Calculated properties

Pt3SeS3Te2 in P3m1 by r2SCAN -> density of states within about 0.4 eV of the Fermi level 0.299 states/eV per atom
CdO in P63/mmc, (0001) surface, 9.5 Å film by HSE12 (remark: doubtful: this k-mesh is coarse for a metal) -> ionization potential 6.2 eV